Compound	Space group	Case	Functional	Density of states within about 0.2 eV of the Fermi energy [states/eV per atom]	Mean Fermi speed [10⁵ m/s]	Strain energy E_s [meV/atom]	Uniaxial stress (+ tensile, − compressive) [GPa]
HfNbCN	R3m	-1% uniaxial strain along [0001]	RPBE	0.346	6.429	1.479	-3.771